First-principles data

compound & space group & theory & remark & mixing energy relative to Cs2TaCl6 and K2TaCl6 in the Fm-3m structure [meV atom⁻¹] \\
\hline
cesium potassium tantalum chloride (CsKTaCl6) & I-4m2 & LDA & doubtful: it includes the strain energy of another functional's geometry & 6.095 \\